Compound; Space group; Case; Theory; Remark; Isotropic hyperfine interaction with the ²⁹Si nucleus [MHz]; b(²⁹Si) (A∥ = a + 2b) [MHz]
4H-SiC; -; F in an interstitial position paired with F in an interstitial position, 4H polytype, charge -1, spin 1/2, about Cs symmetry, nucleus: Si with 4 C at 1.89 Å, 3.04 Å from the atom with the most spin; PBEsol on HSE06 geometries; "this charge is never the stable one; the isotropic part lacks core polarization"; -14.9; -0.78
diamond cubic Si; Fd-3m; In on Si's site, charge 0, spin 1/2, about Cs symmetry, nucleus: Si with 3 Si at 2.33 to 2.35 Å and 1 In at 2.53 Å, 4.13 Å from the atom with the most spin, mean of 2 alike; r2SCAN on HSE06 geometries; "the cell is far too small for this state; the isotropic part lacks core polarization"; -2.49; -3.11